clean ruthenium (0001) surface, reaction RuO4 → RuO4* (between the inhibitors) at a full inhibitor layer of ethanethiol (bound by EtSH → C2H5S* + ½ H2; 6.3 per nm²), at a gas pressure of 10 Pa, in a 1.57 nm² simulation cell | transition-state theory on r2SCAN+rVV10 (remark: not checked against measurements; each molecule is taken to wait as the bound ion; from a constrained structure, not a true saddle; the adsorbed precursor is ionized, so this holds only at about one per cell; the inhibitors move aside, over an unknown barrier; the top may be a constrained point on the way into the layer; with estimated vibrations) | log10 of the forward prefactor in s⁻¹ at 250 °C, with the adsorbed state as the initial state: 11.2 | log10(k/s⁻¹) from the adsorbed state at 250 °C: 1.8
clean tungsten (110) surface, reaction [C5H7O2]* + Hf(MeCp)2Me2 → Me* + [C5H7O2]Hf(MeCp)2Me* (Hf(MeCp)2Me2 = dimethylbis(methylcyclopentadienyl)hafnium) at a full inhibitor layer of acetylacetone (enol) (bound by Hacac → C5H7O2* + ½ H2; 2.7 per nm²), at a gas pressure of 10 Pa, in a 1.48 nm² simulation cell | transition-state theory on r2SCAN+rVV10 (remark: not checked against measurements; a higher saddle may lie on the way; an unconfirmed saddle; with estimated vibrations) | log10 of the forward prefactor in s⁻¹ at 250 °C, with the adsorbed state as the initial state: 11.3 | log10(k/s⁻¹) from the adsorbed state at 250 °C: -10.3
pristine TiN(100), reaction [C6H6N]* + Mo(MeCp)(CO)2(NO) → [C6H6N]Mo(MeCp)(CO)(NO)* + CO (Mo(MeCp)(CO)2(NO) = dicarbonyl(methylcyclopentadienyl)(nitrosyl)molybdenum) at a full inhibitor layer of aniline (bound by aniline → C6H6N* + ½ H2; 4.5 per nm²), at a gas pressure of 10 Pa, in a 1.78 nm² simulation cell | transition-state theory on r2SCAN+rVV10 (remark: not checked against measurements; from a constrained structure, not a true saddle; its electronic state is in doubt; with estimated vibrations) | log10 of the forward prefactor in s⁻¹ at 250 °C, with the adsorbed state as the initial state: 10.5 | log10(k/s⁻¹) from the adsorbed state at 250 °C: -29.0
amorphous WO3 with 4.1 OH per nm² (a model of tungsten's native oxide), reaction O-[C6H11]* + HfCl4 → O-HfCl3* + [C6H11]Cl at a full inhibitor layer of 3-hexyne (bound by hexyne + H* → C6H11*; 2.7 per nm²), 1.46 nm² cell, gas at 10 Pa | transition-state theory on r2SCAN+rVV10 (remark: not checked against measurements; from a constrained structure, not a true saddle; one patch of a glass that a learned potential made; with estimated vibrations) | log10 of the forward prefactor in s⁻¹ at 250 °C, with the adsorbed state as the initial state: 13.1 | log10(k/s⁻¹) from the adsorbed state at 250 °C: -5.8
OH-terminated amorphous HfO2 (6.7 OH nm⁻²), reaction Ru(acac)3 → Ru(acac)2* + acac* (Ru(acac)3 = tris(acetylacetonato)ruthenium), at a gas pressure of 10 Pa, in a 2.39 nm² simulation cell | transition-state theory on r2SCAN+rVV10 (remark: this method missed its lab check on sticking probabilities; a higher saddle may lie on the way; a lower path may exist; one patch of a glass that a learned potential made; the saddle covers only part of the step; with estimated vibrations) | log10 of the forward prefactor in s⁻¹ at 250 °C, with the adsorbed state as the initial state: 12.8 | log10(k/s⁻¹) from the adsorbed state at 250 °C: -3.9
clean copper (111) surface, reaction [C4H8S]H* + RuO4 → [C4H8S]ORuO2(OH)* at a full inhibitor layer of butanethiol (bound by BuSH → C4H9S* + ½ H2; 6.1 per nm²), at a gas pressure of 10 Pa, in a 1.48 nm² simulation cell | transition-state theory on r2SCAN+rVV10 (remark: not checked against measurements; an unconfirmed saddle; the adsorbed precursor is ionized, so this holds only at about one per cell; with estimated vibrations) | log10 of the forward prefactor in s⁻¹ at 250 °C, with the adsorbed state as the initial state: 11.6 | log10(k/s⁻¹) from the adsorbed state at 250 °C: 0.0
(2×1)-reconstructed Si(100) with each dimer capped by one OH and one H (OH groups all on the same side of the row), reaction Si-H* + Ru(tmm)(CO)3 → Si-Ru(CO)3(tmm·H)* (Ru(tmm)(CO)3 = tricarbonyl(trimethylenemethane)ruthenium) at a full inhibitor layer of (dimethylamino)trimethylsilane (bound by SiMe3(NMe2) + H* → SiC3H9* + C2H7N; 3.4 per nm²), at a gas pressure of 10 Pa, in a 1.18 nm² simulation cell | transition-state theory on r2SCAN+rVV10 (remark: not checked against measurements; a surface atom is drawn up, over an unknown barrier; an electron may have moved between the precursor and the surface; from a constrained structure, not a true saddle; its electronic state is in doubt; other bonds change too; with estimated vibrations) | log10 of the forward prefactor in s⁻¹ at 250 °C, with the adsorbed state as the initial state: 12.4 | log10(k/s⁻¹) from the adsorbed state at 250 °C: -48.3
amorphous SiO2 with 4.1 OH per nm², reaction O-[C3H9Si]* + Ru(acac)3 → O-Ru(acac)2* + [C3H9Si]acac (Ru(acac)3 = tris(acetylacetonato)ruthenium) at a full inhibitor layer of (dimethylamino)trimethylsilane (bound by SiMe3(NMe2) + H* → SiC3H9* + C2H7N; 2.8 per nm²), less one molecule per cell,, 1.45 nm² cell, gas at 10 Pa | transition-state theory on r2SCAN+rVV10 (remark: not checked against measurements; a higher saddle may lie on the way; crowded by its periodic images; one patch of a glass that a learned potential made; the slab has a lower form; with estimated vibrations) | log10 of the forward prefactor in s⁻¹ at 250 °C, with the adsorbed state as the initial state: 11.0 | log10(k/s⁻¹) from the adsorbed state at 250 °C: -21.1
bare Pt(111), reaction [C2H3O2]* + MoO2Cl2 → Cl* + [C2H3O2]MoO2Cl* at a full inhibitor layer of acetic acid (bound by AcOH → C2H3O2* + ½ H2; 7.2 per nm²), 1.67 nm² cell, gas at 10 Pa | transition-state theory on r2SCAN+rVV10 (remark: not checked against measurements; with estimated vibrations) | log10 of the forward prefactor in s⁻¹ at 400 °C, with the adsorbed state as the initial state: 12.3 | log10(k/s⁻¹) from the adsorbed state at 400 °C: 0.6
disordered RuO2/Ru(0001) with 3.8 OH nm⁻², a stand-in for ruthenium's native oxide, reaction O-H* + MoO2Br2 → O-MoOBr2(OH)*, at a gas pressure of 10 Pa, in a 1.57 nm² simulation cell | transition-state theory on r2SCAN+rVV10 (remark: this method missed its lab check on sticking probabilities; a structure isn't fully relaxed; includes a change of the surface's moments; one patch of a glass that a learned potential made; other bonds change too; the adsorbed molecule has a nearly broken bond; with estimated vibrations) | log10 of the forward prefactor in s⁻¹ at 250 °C, with the adsorbed state as the initial state: 13.6 | log10(k/s⁻¹) from the adsorbed state at 250 °C: 1.6
bare cubic TaN(100), distorted, reaction SiMe3(NMe2) → SiMe3* + NMe2* (SiMe3(NMe2) = (dimethylamino)trimethylsilane), 1.54 nm² cell, gas at 10 Pa | transition-state theory on r2SCAN+rVV10 (remark: this method missed its lab check on sticking probabilities; a structure isn't fully relaxed; the ideal slab's distortion is peculiar to this cell; the saddle may be that of another motion) | log10 of the forward prefactor in s⁻¹ at 250 °C, with the adsorbed state as the initial state: 12.1 | log10(k/s⁻¹) from the adsorbed state at 250 °C: 8.5
(2×1)-O/Mo(110) with 1/2 ML of O at 3-fold sites, reaction MoCl5 → MoCl4* + Cl* at a full inhibitor layer of butanethiol (bound by BuSH → C4H9S* + ½ H2; 5.0 per nm²), at a gas pressure of 10 Pa, in a 1.82 nm² simulation cell | transition-state theory on r2SCAN+rVV10 (remark: not checked against measurements; each molecule is taken to wait as the bound ion; from a constrained structure, not a true saddle; the adsorbed precursor is ionized, so this holds only at about one per cell; with estimated vibrations) | log10 of the forward prefactor in s⁻¹ at 400 °C, with the adsorbed state as the initial state: 12.3 | log10(k/s⁻¹) from the adsorbed state at 400 °C: -6.9
amorphous MoO3 with 4.1 OH per nm² (a model of molybdenum's native oxide), reaction [C2H5O]* + Ru(tmm)(CO)3 → [C2H5O]Ru(tmm)(CO)2* + CO (Ru(tmm)(CO)3 = tricarbonyl(trimethylenemethane)ruthenium) at a full inhibitor layer of ethanol (bound by EtOH + OH* → C2H5O* + H2O; 3.4 per nm²), less one molecule per cell,, 1.46 nm² cell, gas at 10 Pa | transition-state theory on r2SCAN+rVV10 (remark: not checked against measurements; from a constrained structure, not a true saddle; one patch of a glass that a learned potential made; with estimated vibrations) | log10 of the forward prefactor in s⁻¹ at 250 °C, with the adsorbed state as the initial state: 13.4 | log10(k/s⁻¹) from the adsorbed state at 250 °C: -4.4
wurtzite CoO(0001) with 5.7 bridging OH per nm² (a model of native cobalt oxide), reaction Ru(tmm)(CO)3 → Ru(tmm)(CO)2* + CO (Ru(tmm)(CO)3 = tricarbonyl(trimethylenemethane)ruthenium) at a full inhibitor layer of ethanol (bound by EtOH + OH* → C2H5O* + H2O; 5.7 per nm²), less one molecule per cell,, at a gas pressure of 10 Pa, in a 1.40 nm² simulation cell | transition-state theory on r2SCAN+rVV10 (remark: not checked against measurements; from a constrained structure, not a true saddle; with estimated vibrations) | log10 of the forward prefactor in s⁻¹ at 250 °C, with the adsorbed state as the initial state: 13.0 | log10(k/s⁻¹) from the adsorbed state at 250 °C: -11.4
hydroxylated wurtzite ZnO(0001) (5.6 bridging OH/nm²), reaction O-H* + HfCl4 → O-HfCl3* + HCl at a full inhibitor layer of aniline (bound by aniline + OH* → C6H6N* + H2O; 4.9 per nm²), at a gas pressure of 10 Pa, in a 1.44 nm² simulation cell | transition-state theory on r2SCAN+rVV10 (remark: not checked against measurements; a higher saddle may lie on the way; from a constrained structure, not a true saddle; the polar slab has an unscreened field; with estimated vibrations) | log10 of the forward prefactor in s⁻¹ at 250 °C, with the adsorbed state as the initial state: 11.6
amorphous Al2O3 with 7.2 OH per nm², reaction O-[C3H9Si]* + InCp → O-In* + [C3H9Si]C5H5 (InCp = (cyclopentadienyl)indium) at a full inhibitor layer of (dimethylamino)trimethylsilane (bound by SiMe3(NMe2) + H* → SiC3H9* + C2H7N; 2.7 per nm²), less one molecule per cell,, 1.11 nm² cell, gas at 10 Pa | transition-state theory on r2SCAN+rVV10 (remark: not checked against measurements; one patch of a glass that a learned potential made; the slab has a lower form; with estimated vibrations) | log10 of the forward prefactor in s⁻¹ at 250 °C, with the adsorbed state as the initial state: 12.4 | log10(k/s⁻¹) from the adsorbed state at 250 °C: -11.0
Si-H/NH-terminated β-Si3N4(0001) (6.0 and 6.0 nm⁻², respectively), reaction N-H* + Ru(EtCp)2 → N-Ru(EtCp)* + EtCpH (Ru(EtCp)2 = bis(ethylcyclopentadienyl)ruthenium), at a gas pressure of 10 Pa, in a 1.50 nm² simulation cell | transition-state theory on r2SCAN+rVV10 (remark: this method missed its lab check on sticking probabilities; with estimated vibrations) | log10 of the forward prefactor in s⁻¹ at 250 °C, with the adsorbed state as the initial state: 12.6 | log10(k/s⁻¹) from the adsorbed state at 250 °C: -16.5